{"compound": "hydroxylated monoclinic HfO2(-111), with 2.3 terminal OH and 2.3 bridging OH per nm²", "system": "loss peak (mostly the O-H stretch of OH bonded to Hf) in the infrared difference spectrum (after less before, reacting groups only, field normal to the surface, 20 cm-1 line width) of the step OH* + CF3COOH → O2CCF3* + H2O, 1.3 nm² cell", "method": "r²SCAN+rVV10", "remark": "such values missed their lab check in r2SCAN+rVV10; the product may have lower forms", "harmonic frequency ω [cm⁻¹]": 3813}